Computed values

| compound | symmetry | system | theory | remark | result |
|---|---|---|---|---|---|
| reaction TiI4* + SiI3* → TiI3* + SiI4* on Si-terminated C49-TiSi2(021) (axes a < c < b) | - | - | r2SCAN+rVV10//rev-vdW-DF2 | this method puts whole depositions too far uphill; the surface itself rearranges; an adsorbate has partly split | reaction energy (each species adsorbed separately) 1.11 eV |
| clean W(110) surface versus an a-SiO2 surface with 4.1 OH groups per nm² | - | initial uptake of HfCl4 after the inhibitor butyl(dimethylamino)dimethylsilane (100 Pa; a full layer wherever it stays), precursor pressure of 10 Pa | transition-state theory on r2SCAN+rVV10 (no better than guessing on published processes) | this method missed its lab check on sticking probabilities; first steps on ideal surfaces, not a film's selectivity; one patch of a glass that a learned potential made; the limits are for a further step that takes 1 s or no time; the slab has a lower form; this approach missed its lab check on selectivity; uptake on SiO2 may be too high; uptake on W(110) is rough | lower limit of log10 of the uptake rate on W(110) over that on SiO2 (250 °C) 2.9; lower limit of log10 of the uptake rate on W(110) over that on SiO2 (350 °C) 0.3; upper limit of log10 of the uptake rate on W(110) over that on SiO2 (250 °C) 4.7; upper limit of log10 of the uptake rate on W(110) over that on SiO2 (350 °C) 4.4 |
| β-Ga2O3 | C2/m | O vacancy defect, charge +1, spin 1/2, on the O site with 3 Ga at a mean 1.91 Å, about Cs symmetry, nucleus: O with 4 Ga at 1.87 to 2.07 Å, 1.87 Å from the atom with the most spin | r2SCAN on HSE06 geometries | this charge is never the stable one; in a test radical the isotropic part was over 25% off the all-electron value | isotropic ¹⁷O hyperfine coupling a -32.3 MHz; axial ¹⁷O hyperfine coupling b (A∥ = a + 2b) -6.04 MHz |
| gas-phase reaction Al(CH3CH(CH2)CH3)Br2 → Al(CH3)Br2 + CH3CHCH2 | - | - | transition-state theory on ωB97M-V//PBE0-D3(BJ) with Lindemann falloff | this method missed its lab check on main-group rates | log10 of the rate constant in s⁻¹ (300 °C, in 100 Pa of N2) -1.0 |
| free-standing (100) slab of nonpolar orthorhombic (Pbcn) Hf0.5Zr0.5O2 with 5 cation layers | - | Miller indices referred to a 4.9 × 5.7 × 5.2 Å cell, alternating Hf and Zr planes, clean surface | HSE06 on r2SCAN+rVV10 geometries | not checked against measurements | surface energy (mean of both faces) 1.88 J/m²; energy relative to the bulk monoclinic (P21/c) phase 780.4 meV per cation; energy of the crystal that it was cut from relative to the bulk monoclinic (P21/c) phase 84.1 meV per cation; magnitude of the difference between its faces' vacuum levels 0.00 eV |
| diamond cubic Si | Fd-3m | interstitial N atom, most stable geometry for each charge state | DFT-HSE06 | a charge isn't stable at this strain | change in formation energy at -2% biaxial strain in the (001) plane in the most favourable orientation (charge -1, Fermi level at the valence band top) 43 meV |
| amorphous multicomponent oxide with In, Ga and Zn cations in a mole ratio of 2:2:1 | - | O atom (bonded to 1 In and 2 Ga at 1.83 to 2.06 Å), non-defective cell, melt-quench realization 4 | HSE06 on r2SCAN geometries | such values missed their lab check; a learned potential made the glass | quadrupole coupling C_Q of ¹⁷O 5.68 MHz |
| N on O's site in amorphous InGaZnO4 | - | at an O site originally bonded to Ga at 1.85 Å, Zn at 2.05 Å, In at 2.16 Å, In at 2.55 Å, Fermi level at the conduction band minimum, against ½N2 and ½O2 | DD-PBE0 | a learned potential made the glass; not checked against measurements, and a related check on crystals missed; one site in one model | formation energy (charge +1) 5.94 eV; formation energy (charge -1) 3.45 eV |
| the reaction Ru(Me-amd)2(CO)2(g) + 6 Al(CH3)3(g) → RuAl6(s) + 2 CH3CHNCH3(g) + CH2NH(g) + HCN(g) + 2 CO(g) + 18 CH3(g) | - | Me-amd: N,N'-dimethylacetamidinate | r2SCAN+rVV10//rev-vdW-DF2 | this method missed its lab check, putting depositions too far uphill | electronic reaction energy 32.07 eV; reaction free energy with each gas at 1 bar (200 °C) 19.11 eV; reaction free energy with each gas at 1 bar (300 °C) 16.81 eV; reaction free energy with each gas at 1 bar (400 °C) 14.54 eV |
| surface step Al(CH3)2Cl2* + Rh(CO)2* → Rh(CH3)(CO)2* + Al(CH3)Cl2* on the Al/Rh-terminated (110) face of RhAl | - | - | optB88-vdW//rev-vdW-DF2 | the same calculation in rev-vdW-DF2 missed its lab check; the saddle is only one stage's, and another may be higher; DFT didn't follow the whole path; the saddle is mainly another motion than the bond's breaking | activation barrier from the separately adsorbed reactants 0.80 eV |
| Mo at a Σ = 5 (001) twist boundary in fcc Rh | - | area per solute atom of 0.72 nm² | DFT-r2SCAN | only its sign was checked against measurements | Rice-Wang change in the work of separation per solute atom (negative if embrittling) (solute at its most stable site on either fracture surface) -0.21 eV; change in the work of separation per area (solute at its most stable site on either fracture surface) -0.05 J/m² |
| Cu | Fm-3m | Ru_Cu–P_Cu defect pair, 108-site cell, d_pair = 4.43 Å, site-to-site distance 4.37 Å, 2 host neighbors in common | DFT-r2SCAN | - | shortest P-Cu distance 2.50 Å; displacement of P off the lattice site 0.04 Å |